Simulation summary

monoclinic ordered CuHg2AlTe1.5Se2.5 in Pm was studied in B1WC (remark: doubtful: it includes the strain energy of another functional's geometry), where its energy of mixing ΔE_mix (reference states: CuHg2AlTe4 and CuHg2AlSe4, both in space group Pmn21) equals 20.66 meV/atom.